First-principles data

According to PET-OMAD-S (machine-learned potential), silver(I) selenide (Ag2Se) (Fm-3m) (-2.4% isotropic strain within the (001) plane) (remark: without LO-TO splitting) has a maximum zone-center phonon frequency (no LO-TO splitting) of 107 1/cm.

At the PET-OMat-S (machine-learned potential) level, ordered Cd0.5Hg0.5BeSe2 (P3m1) (remark: without LO-TO splitting) shows a maximum zone-center phonon frequency (no LO-TO splitting) of 532 1/cm.